compound  space group  functional  formation energy [eV/atom]
ScH2Br  P21/c  r2SCAN  -1.00
Ir  Pm-3n  r2SCAN  0.55